- low-density amorphous structure of InGaZnO4 at 5.24 grams per cubic centimetre, In atom (neighbours O at 2.06, 2.11, 2.11, 2.17 and 2.36 Å; nearest metal Zn at 3.01 Å), sample 3, generated by quenching, no defect introduced: LAK ΔSCF on r2SCAN geometries (remark: not checked against measurements; a learned potential made the glass) In 3d chemical shift in binding energy, referenced to the average of all In sites in the defect-free film -0.19 eV